DFT results

| Formula | Space group | Functional | Result |
|---|---|---|---|
| Rb2NaAgCl5 | Cmc21 | r²SCAN+rVV10 | calculated min. direct gap 0.54 eV |
| Cu$_2$CdSiTe$_2$Se$_2$ | Fmm2, orthorhombic | hybrid DFT (HSE06) | calculated min. direct gap 1.18 eV; calculated fundamental gap including spin–orbit effects 1.06 eV; calculated minimum vertical band gap in the presence of SOC 1.06 eV |